Computed values

Formula  Symmetry  Theory  B_0 [GPa]
WMoPd4  P4/mmm  EAM (force field)  145